Computed values

At the r²SCAN level, AlIn3Pd9Mn3 (Pm-3m) shows a formation energy of -0.60 eV/atom.
According to r2SCAN+rVV10, In7RhSe20 (P1) has a formation energy of -0.39 eV/atom.
At the r2SCAN+rVV10 level, a neutral Ag vacancy in BiAgGeTe3 (Imm2) shows a change of the net moment by a vacancy of 0.00 μB.
At the r²SCAN level, Ni7Co4Fe (P-1) shows a formation energy of -0.03 eV/atom.
According to HSE, Mo7IrSe16 (P1) has a theoretical band gap of 0.81 eV.
At the HSEsol level, Pb2Ca5SbBr16 (P1) shows a theoretical least direct gap of 2.35 eV, a density of 3.91 g/cm³ and an energy above competing phases of 58 meV/atom.
At the DD-RSH-CAM level, Mg2P2Se6 (R-3) shows a theoretical band gap by DD-RSH-CAM of 3.29 eV.
At the DD-r2SCANH with spin-orbit coupling level, InKO2 (R-3m) shows an excess of the least direct gap over the band gap by DD-r2SCANH of 0.15 eV.
According to the study of a defect (r2SCAN+rVV10, against HSE06's band edges), the Si interstitial in PrTeI (Pmmn) has a defect's formation energy in mid-gap, under the growth that favours it of 2.01 eV and an interstitial's formation energy in mid-gap, from its element of 2.01 eV.
At the HSE level, PtVO4 (I41md) shows a theoretical least direct gap of 2.36 eV.
According to r2SCAN+rVV10, ReNa2O3 (P63/mcm) has a volume of 13.2 Å³/atom.
At the r2SCAN+rVV10 level, La5Te5S2 (C2/m) shows a bulk modulus of 55 GPa.